Calculated properties

- NaMnWCl6 in P312: r2SCAN with spin-orbit coupling in second variation magnetic anisotropy energy density K calculated with the r²SCAN functional 0.71 MJ/m³, E_MCA per magnetic atom from r2SCAN 0.489 meV, μ_orb of the most magnetic atom (r2SCAN) 0.001 μB